When Lu substituting for Hf in HfSi2C3 (Imm2) (1 in 9) is calculated with MS-B86bl, the total spin magnetic moment of the cell is 1 μ_B and the largest on-site spin moment is 0.147 μ_B.

We ran DFT (r2SCAN) on the (010) surface of BaSr4O5 (C2/m) (3.7 Å film) and found that its surface energy is 0.89 J/m².